First-principles data

| formula | space group | system | method | remark | result |
|---|---|---|---|---|---|
| α-Al2O3 | R-3c | C on Al's site next to a vacancy of Al | r2SCAN | C_Al–v_Al(-3) may not be converged | triple acceptor level (−2/−3) above Ev 5.27 eV |
| AgInSe3Zn | Cm | nitrogen on the selenium site, site 2a at 0.18 0 0.94 | DD-RSH-CAM | - | acceptor level (0/−1) above Ev 0.11 eV; acceptor level (0/−1) below Ec 1.24 eV |
| KH3Se2O8 | P21/c | F on O's site, site 4e at 0.38 0.22 0.88 | r2SCAN with HSE06 band edges | - | acceptor level (0/−1) above Ev 2.80 eV; acceptor level (0/−1) below Ec 3.03 eV |
| diamond-cubic germanium | - | defect pair of boron at a substitutional site and a monovacancy | r2SCAN | - | double acceptor level (−1/−2) above Ev 0.27 eV; triple acceptor level (−2/−3) above Ev 0.48 eV |
| strontium zirconate | Pnma | lanthanum on the strontium site | r2SCAN with HSE06 band edges | further charges may be stable | donor level (+1/0) above Ev 5.15 eV; donor level (+1/0) below Ec 0.16 eV |
| GeLiSe2 | P-1 | antimony on the selenium site, site 2i at 0.29 0.78 0.4 | r2SCAN with HSE06 band edges | further charges may be stable | acceptor level (0/−1) above Ev 1.12 eV; acceptor level (0/−1) below Ec 0.94 eV |
| KAu(IO3)4 | C2 | O vacancy, site 4c at 0.03 0.43 0.2 | r2SCAN with HSE06 band edges | further charges may be stable | double donor level (+2/+1) above Ev 1.68 eV; double donor level (+2/+1) below Ec 2.06 eV; donor level (+1/0) above Ev 1.72 eV; donor level (+1/0) below Ec 2.01 eV |
| BaGeO9Si3 | P-6c2 | praseodymium on the barium site | HSE06 | 4f levels left out | donor level (+1/0) above Ev 4.74 eV; donor level (+1/0) below Ec 1.26 eV; acceptor level (0/−1) above Ev 4.86 eV; acceptor level (0/−1) below Ec 1.14 eV |